Compound & Symmetry & Case & Theory & Remark & Result \\
\hline
gas-phase protonolysis TS for WH2(O)F2 + H2 → WH3(O)F + HF & - & singlet-state reaction & ωB97X-V & - & length of the forming H–F bond 1.17 Å; Mayer bond order of the forming H-F bond 0.42 \\
gallium arsenide (GaAs) & - & Te incorporated on the As sublattice next to Si incorporated on the As sublattice (Te_As–Si_As), charge 0, Cs symmetry, local vibrational mode: the highest of 3 & r2SCAN meta-GGA & - & fractional contribution of the defect's silicon atom to the kinetic energy of the mode 0.79; fraction of the mode's kinetic energy on a Ga atom 2.35 Å from the defect's Si atom 0.11; squared amplitude of the normalised mass-weighted eigenvector on a Ga atom 2.37 Å from the defect Si, larger of 2 such values 0.04; squared amplitude of the normalised mass-weighted eigenvector on a Ga atom 2.37 Å from the defect Si, smaller of 2 such values 0.04; angular deviation from ⟨100⟩ of the motion of the silicon atom in the defect 14 degrees \\
amorphous In-Ga-Zn oxide (In:Ga:Zn = 3:2:1) & - & Ga atom (bonded to 5 O; 2.61 Å from the defect) at an O vacancy holding two H (charge +2; as one H on metal and a hydroxyl; the missing O was bonded to 2 In, 1 Ga and 1 Zn; nearest metals Zn at 1.8 Å, Ga at 1.9 Å, In at 2.8 Å, In at 2.8 Å and In at 3.2 Å) & r2SCAN meta-GGA & not checked against measurements; a learned potential made the glass; without the cell's charged background, about 0.2 eV higher per unit of positive charge; with the core hole its sign may differ & initial-state gallium 1s core-electron binding energy minus its mean value in the film without defects 0.28 eV; initial-state Ga 1s core-level binding energy shift relative to the same atom in the defect-free structure 0.32 eV \\
BH3(a) → BH2(a) + H(a) on the Pt(111) facet & - & - & rev-vdW-DF2 & the saddle is mainly another motion than the bond's breaking; further bonds break past the saddle & length of the breaking B-H bond in the transition state 1.38 Å; magnitude of the TS imaginary frequency with the slab atoms held fixed 423 cm^-1; transition-state net Bader charge of the adsorbate 0.18 e; ZPE correction to Ea,fwd -0.02 eV \\
aqueous cleavage of the Si-As bond of SiF3-AsH2 (a cluster model of arsenic-doped silicon) by F⁻ & - & associative pathway, 3 additional explicit waters, etchant concentration 1 mol/L & ωB97M-V/SMD//B3LYP-D4 & this method missed its lab check; no saddle was found, so a constrained structure stands in for it & free energy of the Si–F bond-forming transition state TS1 relative to the isolated reactants at 25 °C 31.7 kJ mol⁻¹ \\
monoclinic HfO2 & P21/c & N on O's site next to a vacancy of O, on the O site with 4 Hf neighbours at a mean 2.20 Å and the O site with 4 Hf neighbours at a mean 2.20 Å, net spin 1 μB at charge 0 and 0 μB at charge -1, in a metastable form at charge 0 & DD-r²SCAN & the host also self-traps holes; such values missed their lab check & vertical emission energy for radiative capture of a hole by the defect in charge state -1 3.51 eV; vertical excitation energy from the VBM to the defect level, initial charge state 0 5.47 eV \\
reactant complex of the gas-phase abstraction Ir(Me-amd)(CO)2 + NH2 → Ir(CH3NC(CH2)NCH3)(CO)2 + NH3 & - & doublet; Me-amd: N,N'-dimethylacetamidinate & PBE0-D3(BJ)//ωB97X-D3(BJ) & not checked against measurements & H − H(separated reactants) at 298 K -18.4 kJ mol⁻¹ \\
In-Zn-O in the amorphous phase (In:Zn at. ratio 1:3) & - & O atom (bonded to 1 In and 3 Zn; 2.41 Å from the defect) at interstitial H (charge -1; as H on metal; nearest metals Zn at 1.6 Å, Zn at 1.7 Å, In at 3.0 Å, Zn at 3.0 Å and In at 3.1 Å) & HSE06 on r²SCAN geometries & such values missed their lab check; a learned potential made the glass; the structure isn't a minimum in HSE06; usually not the lowest form at this charge & electric quadrupole coupling constant C_Q of the O-17 nucleus -3.10 MHz \\
the reaction Mo(HN(CH3)2)(N(CH3)2)2(NH2)* → Mo(N(CH3)2)2(NH2)* + HN(CH3)2* on Mo/N-terminated β-Mo2N(001) & - & - & optB88-vdW//rev-vdW-DF2 & this method puts whole depositions too far uphill & reaction energy E_rxn, non-interacting separate adsorbates -0.44 eV \\
reaction N2H4* → 2 NH2* on Ru(0001) precovered with 1.3 cod per nm² & - & 1.59 nm² cell, cod: 1,5-cyclooctadiene & RPBE//rev-vdW-DF2 & - & ETS − EIS, with the adsorbed reactant as initial state 0.26 eV; reverse reaction barrier with respect to separately adsorbed products 1.93 eV \\
gallium nitride (GaN) & - & Sc incorporated on the Ga sublattice next to Fe incorporated on the Ga sublattice (Sc_Ga–Fe_Ga), charge +1, spin 2, about C1 symmetry, nucleus: N with 1 Fe at 1.94 Å and 3 Ga at 1.96 to 1.97 Å, 1.94 Å from the atom with the most spin, mean of 2 alike & r²SCAN on HSE06 geometries & in a test radical the isotropic part was over 25% off the all-electron value & isotropic hyperfine parameter A_iso of ¹⁴N 8.44 MHz; axial part b of the ¹⁴N hyperfine interaction (A∥ = a_iso + 2b) 1.62 MHz \\
added chlorine atom in amorphous Ru37Ta37N26 & - & zero-point energy omitted, average of the model structures & r2SCAN meta-GGA & not checked against measurements; a most stable site has a host atom moved to another place, and a lower one may have been missed; a site's energy may be too low, if the glass itself settled; a learned potential made the glass & solution energy Es per dissolved atom at the energetically preferred site, from Cl2 gas -0.21 eV \\
Ga-Zn-O in the amorphous phase (Ga:Zn at. ratio 1:2) & - & O atom (neighbours Ga at 1.84 Å (which has 4 O), Zn at 1.89 Å (4 O), Ga at 1.90 Å (4 O); 2.04 Å from the defect) at an O vacancy (charge +2; the missing O was bonded to 1 Ga and 2 Zn; nearest metals Zn at 1.9 Å, Ga at 2.2 Å, Zn at 2.6 Å, Ga at 3.2 Å and Ga at 3.9 Å), broadening of 1 eV, energy axis shifted so the ZnO peak matches experiment & r²SCAN with a full core hole & such values missed their lab check; a learned potential made the glass; includes a lasting rearrangement of the glass & rising-edge energy at 0.25 Mb in the O K-edge absorption spectrum 532.57 eV; O K-edge XAS intensity-weighted average energy (IWAE, 528–548 eV) 538.63 eV; energy of the sole O K-edge XANES peak 535.1 eV \\
solid Cu(hfac)2(C4H4N2) (C4H4N2 has SMILES c1cncnc1) & - & molecules joined by long bonds, space group I41cd, 8 formula units per primitive cell & rev-vdW-DF2 & - & mean Cu–O bond distance 1.982 Å; mean Cu–N bond distance 2.013 Å; closest approach of oxygen and hydrogen atoms in different molecules 2.33 Å; closest approach of fluorine and carbon atoms in different molecules 2.94 Å; closest approach of fluorine atoms in different molecules 2.65 Å; closest approach of copper and nitrogen atoms in different molecules 2.39 Å \\
Si(110) surface with all other sites capped by H & - & band of the bend of SiH bonded to Ge and two Si (2 modes per cell) beside the reacting site before the step AsH3(g) → AsH2* + H* (at two bonded surface atoms (bare Ge and bare Ge)), 1.3 nm² surface cell & DFT (PBEsol) & - & intensity-weighted harmonic frequency ΣI_iω_i/ΣI_i 578 cm^-1 \\
N replacing O near the interface between an Al2O3 overlayer and Al0.25Ga0.75N(0001) & - & 2.9 Å deep in a-Al2O3 on N-face Al0.25Ga0.75N (000-1), interface 2, 3 Al neighbours & r2SCAN meta-GGA & one site in one model; shallow levels aren't counted; its depth differs with its charge & energetically favoured charge state with EF at the top of the Al0.25Ga0.75N valence band 2 e; q (EF at Al0.25Ga0.75N CBM) -1 e \\